Formula  Symmetry  Theory  Result
Cu2AuGe4  C2/m  DFT-r2SCAN  real permittivity ε′ at 633 nm -20; absorptive part ε2 of the complex permittivity for 633 nm light 28
As2GeLa4Te  P2/m  r2SCAN+rVV10  elastic constant C11 116 GPa; elastic constant C12 35.7 GPa; elastic constant C13 46.9 GPa; elastic constant C22 109 GPa; elastic constant C23 49.1 GPa; elastic constant C33 99.4 GPa